DFT results

We ran r2SCAN+rVV10 on NiCN2 (R-3m, No. 166) (under biaxial strain of -1.5% in the (0001) plane) and found that its magnetic moment is 0.00 μ_B/atom.